Simulation summary

Within HSE06-D3(BJ)//r²SCAN+rVV10, H2O adsorbed on a full inhibitor layer of trimethoxy(propyl)silane (bound by Si(nPr)(OMe)3 + H* → SiC5H13O2* + CH4O; 2.8 per nm²) on amorphous SiO2 with 4.1 OH per nm² (1.45 nm² cell) (remark: r2SCAN+rVV10 missed its lab check on layers' densities and losses; one patch of a glass that a learned potential made; the slab has a lower form) is found to have an energy of molecular adsorption, with negative values meaning bound of -0.38 eV.
An O atom (neighbours Ga at 1.93 Å (which has 6 O), Zn at 1.94 Å (5 O), In at 2.07 Å (5 O)) in a-InGaZnO₄ (defect-free, quenched sample 5, 1 eV broadening, energy scale calibrated to ZnO's measured peak) was studied in r²SCAN with half a core hole (remark: such values missed their lab check; a learned potential made the glass), where its oxygen K-edge XAS onset (0.25 Mb cross-section threshold) equals 531.48 eV, its center of gravity of the O K-edge absorption from 528 to 548 eV equals 538.93 eV, its O K-edge XAS peak position (1st of 2 peaks) equals 534.6 eV and its position of the 2nd of 2 oxygen K-edge absorption peaks equals 541.1 eV.
Within DFT (LDA), Ba-doped polar orthorhombic ZrO₂ (Pca2₁) with Ba on 3.12% of cation sites and charge-compensating vacancies on 1.56% of O sites ((111) film at +1% biaxial strain, one quasi-random Zr31BaO63 cell, lowest unconstrained path found for polarization reversal in 32 formula units) (remark: not checked against measurements) is found to have an energy barrier to polarisation reversal, ΔEb of 42.1 meV per formula unit.
An O atom (of a hydroxyl; neighbours Zn at 2.03 Å (which has 4 O), Zn at 2.05 Å (5 O), In at 2.26 Å (5 O); H at 0.979 Å; 0.98 Å from the defect) at interstitial H (charge +1; as a hydroxyl; nearest metals Zn at 2.3 Å, Zn at 2.4 Å, Zn at 2.4 Å, In at 2.5 Å and Ga at 3.0 Å) in amorphous InGaZnO_x (In/Ga/Zn molar ratio 4/2/3) was studied in LAK ΔSCF on r²SCAN geometries (remark: a learned potential made the glass; without the cell's charged background, about 0.2 eV higher per unit of positive charge), where its ΔEB(O 1s) with respect to the pristine-film O average equals 1.75 eV.
Within optB88-vdW//rev-vdW-DF2, the reaction MoO(OH)* + H* → MoO* + H2O* on Mo/Si-terminated tetragonal MoSi2(110) (remark: this method puts whole depositions too far uphill) is found to have a reaction energy with each species adsorbed separately of 1.61 eV.
Within r²SCAN+rVV10, the reaction O-H* + Ru(EtCp)2 → O-Ru(EtCp)* + EtCpH (Ru(EtCp)2 = bis(ethylcyclopentadienyl)ruthenium) on amorphous Al2O3 with 7.2 OH per nm² (1.11 nm² cell) (remark: not checked against measurements; one patch of a glass that a learned potential made; the slab has a lower form) is found to have a reaction energy from the separated reactants to the adsorbed products of 0.33 eV, a net reaction energy with reactants and products at infinite separation of 1.49 eV and an energy of desorption of the volatile product of 1.17 eV.
the reaction cyclo[C(CH(CH3)2)CH(O)CHC(CH3)CHCH]* → cymene* + O* on Ru(0001) (cymene: p-cymene) was studied in harmonic transition-state theory on optB88-vdW//rev-vdW-DF2 (remark: the same calculation in rev-vdW-DF2 missed its lab check on barriers), where its log10 of the forward rate constant in s⁻¹ at 200 °C equals 7.7, its log10 of the forward rate constant in s⁻¹ at 300 °C equals 8.7, its log10 of the forward rate constant in s⁻¹ at 400 °C equals 9.4 and its log10 kb (s⁻¹ per site, unit coverages) at 300 °C equals -4.5.
Within r²SCAN+rVV10//rev-vdW-DF2, the reaction H2* → 2 H* on Al/Sc-terminated Al3Sc(111) precovered with 10.3 H per nm² (1.16 nm² cell) (remark: not checked against measurements) is found to have a reaction energy with each species adsorbed separately of -0.07 eV.
*SiF₃ → *SiF₂ + *F over Ir(211) was studied in optB88-vdW//rev-vdW-DF2 (remark: the same calculation in rev-vdW-DF2 missed its lab check), where its transition-state energy relative to the adsorbed reactant equals 1.06 eV.
Within ωB97M-V//PBE0-D3(BJ), the gas-phase reaction Ti(MeCp)(OEt)3 → Ti(MeCp)(OEt)2 + OEt (remark: not checked against measurements; unsure, as CCSD(T) disagrees) is found to have a bond strength as the dissociation enthalpy at T = 298 K of 339.1 kJ/mol, a reaction Gibbs free energy at 298 K and 1 bar of 277 kJ/mol, a reaction Gibbs free energy at 500 K and 1 bar of 233 kJ/mol and a reaction Gibbs free energy at 700 K and 1 bar of 188 kJ/mol.
the krypton–strontium neutral-atom pair in isolation (lowest electronic state found, positive if the Sr end is positive) was studied in scalar-relativistic r²SCAN, where its μ at 0.3 Å separation equals -0.86 D, its μ at 0.35 Å separation equals -2.29 D, its μ at 0.4 Å separation equals 0.38 D, its μ at 0.45 Å separation equals 0.22 D, its μ at 0.5 Å separation equals 0.98 D and its μ at 0.6 Å separation equals 0.76 D.
Within DFT-HSE06, a Sc_Ga-Va_Ga pair in gallium nitride (GaN) (net spin 2 μB at charge +1 and 3 μB at charge 0) (remark: may be a broken-symmetry spin state; the spin is unsure; the pair isn't bound at some charges) is found to have a generalized coordinate change ΔQ, charge states +1/0 of 1.60 amu^½ Å and a peak atomic displacement for the +1/0 charge-state pair of 0.15 Å.
Within DFT-r2SCAN, an O atom (bonded to 1 In and 3 Zn; to 1 In and 2 Zn without the defect; 3.10 Å from the defect) at an O vacancy (charge 0; the missing O was bonded to 2 In and 2 Zn; nearest metals Zn at 1.7 Å, In at 1.8 Å, In at 2.0 Å, Zn at 2.4 Å and Zn at 3.1 Å) in amorphous InGaZnO_x (In/Ga/Zn molar ratio 5/1/6) (remark: not checked against measurements; a learned potential made the glass; with the core hole its sign may differ) is found to have an O 1s binding energy shift without final-state effects, relative to the O average in the defect-free film of 0.13 eV and an initial-state ΔBE(O 1s) vs. the same atom without the defect of -0.11 eV.
the potassium–lanthanum neutral-atom pair in isolation (lowest electronic state found, relative to the separate atoms) was studied in scalar-relativistic LDA (remark: not checked against measurements), where its pair interaction energy at an interatomic distance of 0.25 Å equals 10863.1 eV, its pair interaction energy at an interatomic distance of 0.3 Å equals 6997.7 eV, its pair interaction energy at an interatomic distance of 0.35 Å equals 4716.2 eV, its pair interaction energy at an interatomic distance of 0.4 Å equals 3315.5 eV, its pair interaction energy at an interatomic distance of 0.45 Å equals 2416.0 eV and its pair interaction energy at an interatomic distance of 0.5 Å equals 1795.7 eV.
an additional O atom in a-W₃₆Si₁₄N₅₀ (in one cell, at the highest saddle of the easiest endless path, with nearby atoms Si 1.80, W 2.03, W 2.13 Å away, without zero-point energy) was studied in RPBE on rescaled r²SCAN geometries (remark: not checked against measurements; for H in metallic glasses such barriers are mostly above the measured ones; a learned potential made the glass), where its activation energy for permeation per atom relative to triplet O₂ gas equals -0.14 eV and its Ea for diffusion equals 3.35 eV.
the reaction MoO2(acac)* → MoO2* + acac* on Mo(110) (acac: acetylacetonate) was studied in harmonic transition-state theory on optB88-vdW//rev-vdW-DF2 (remark: the same calculation in rev-vdW-DF2 missed its lab check on barriers; the barrier may be too low, as DFT didn't follow the whole path; an earlier saddle may be higher), where its log10 of the forward rate constant in s⁻¹ at 200 °C equals 7.4, its log10 of the forward rate constant in s⁻¹ at 300 °C equals 8.6, its log10 of the forward rate constant in s⁻¹ at 400 °C equals 9.5 and its log10 kb (s⁻¹ per site, unit coverages) at 300 °C equals 3.9.